Simulation summary

- LuTaO<sub>4</sub> (P-4m2): LDA lowest optical phonon at the zone centre (negative if imaginary) -144.5 cm⁻¹
- Sn<sub>5</sub>ZnSe<sub>6</sub> (R3): PBE lowest optical phonon at the zone centre (negative if imaginary) -33.89 cm⁻¹